[HSEsol] orthorhombic SnO (tin(II) oxide) [Pmn21], +1.8% shear strain between [001] and [010]: theoretical minimum vertical band gap = 2.699 eV; vs measured: unstrained SnO (P4/nmm): smallest direct gap 2.5 eV
[TPSSh] AuH4WNTe4 [I-4], on the lattice of AgH4WNTe4: theoretical minimum vertical band gap = 1.332 eV
[DD-r2SCANH] triclinic Cd2Zn3Te2O3 [P1], on the lattice of Mg2Zn3Te2O3: theoretical minimum vertical band gap = 1.218 eV
[DD-r2SCANH] orthorhombic CuC6F5 [Cmcm]: theoretical minimum vertical band gap = 5.803 eV
[DFT-HSE06] monoclinic LiIn2Te3I [Cm]: theoretical minimum vertical band gap = 1.993 eV, directionally averaged hole effective mass (harmonic mean) = 0.526 m0
[GW (G₀W₀@r2SCAN)] monoclinic Bi2Sb4SeTe8 [Cm], +2.4% biaxial strain in the (001) plane: theoretical minimum vertical band gap = 0.405 eV
[HSE06@PBE] As2Se3 (diarsenic triselenide), isolated sheet, +1.2% biaxial strain in its plane: theoretical minimum vertical band gap = 1.328 eV
[optB86b-vdW] C18H16O4S2 [P21/c], at 4 GPa: theoretical minimum vertical band gap = 2.597 eV
[HSE06@PBE] LaYAl2O6 [R32]: theoretical minimum vertical band gap = 6.592 eV
[DFT-HSE06] orthorhombic ordered GeS0.5Te0.5 [Pmc21]: theoretical minimum vertical band gap = 1.109 eV
[DFT-HSE06] trigonal Ga4Al2As3Sb3 [P3m1]: theoretical minimum vertical band gap = 0.356 eV
[DFT-PBEsol] AlAgMo2O8 [P-3m1]: theoretical minimum vertical band gap = 2.954 eV